Computed values

According to r2SCAN+rVV10, the 2D heterostructure ScOBr/SnS has an E_bind of 11.7 meV/Å², an interlayer separation of 3.52 Å and an interface dipole of -0.0949 eV.
At the r2SCAN+rVV10 level, Fm-3m Au(111) on Cm ScAl3N4(010) [wurtzite (11-20)] (remark: this method failed a lab check: work of separation) shows an interfacial work of separation of 1.36 J m⁻².
At the r2SCAN+rVV10 with HSE06 band edges level, rhombohedral MoB₂(101̄4) on top of cubic K₂S(111) (remark: this method failed a lab check: a barrier's change between two metals on one substrate) shows an n-SBH of 1.31 eV and a p-SBH of 2.04 eV.
According to r2SCAN+rVV10, ZrNiAl (#189) has a work of adhesion to Al(111) (r2SCAN+rVV10) of 3.21 J m⁻².
At the r2SCAN+rVV10 level, P6322 SrTa4O11(10-12) on R-3 CaSnO3(01-12) shows an interfacial work of separation of 1.87 J m⁻², a shortest interfacial contact distance of 1.88 Å and an interface dipole of 1.04 eV.
According to r2SCAN+rVV10, cubic PdCu₃(110) on top of orthorhombic Ca₂SiO₄(010) (remark: this method failed a lab check: work of separation) has an interfacial work of separation of 1.24 J m⁻².
According to r2SCAN+rVV10, monoclinic Ni₃Sn₄(100) on top of triclinic HfZrO₄(001) [baddeleyite (001)] has a shortest interfacial contact distance of 1.87 Å and an interface dipole of 0.190 eV.
At the r2SCAN+rVV10 level, Ru(0001) on HfO2(111) (baddeleyite structure) (remark: this method failed a lab check: a work of adhesion's change between two substrates) shows an interfacial work of separation of 1.48 J m⁻², a work of adhesion Wad (at most 2γ_metal) of 1.48 J m⁻² and an angle of contact of 123 deg.